Computed values

CuGaSe2:Be ([Be] = 10^16 cm⁻³, growth temperature 880 °C, anion share 0.62, Cu share 1); our DFT code (r2SCAN); acceptor ionisation energy: 0.0408 eV; dopant chemical potential relative to saturation: -1.23 eV
aluminum-doped 4H-SiC with a doping concentration of 10^20.7 cm⁻³, grown at 2200 °C, an anion share of 1 and a hydrogen pressure of 10^−1 bar; HSE06 with charged-cell correction (remark: hydrogen from H2 or its compound with the anion, whichever gives it the lower chemical potential); acceptor ionisation energy: 0.213 eV
crystal of GaN grown at anion share 1 and a temperature of 1400 °C, with magnesium doping of 10^17.3 per cm³; HSE (33% exact exchange); acceptor ionisation energy: 0.461 eV
crystal of Cu2O grown at anion share 0.8 and a temperature of 750 °C, with nitrogen doping of 10^18 per cm³; VASP (PBEsol with hybrid band edges); acceptor ionisation energy: 0.512 eV; log₁₀ of the charge carried by compensating defects in e per cm³: 18.73
ZnO, doped with 10^19.5 cm⁻³ Li, grown at 1300 °C with anion share 1 and 10^0 bar of hydrogen, annealed at 1100 °C; HSE (33% exact exchange) with charged-cell correction (remark: hydrogen from H2 or its compound with the anion, whichever gives it the lower chemical potential); acceptor ionisation energy: 0.499 eV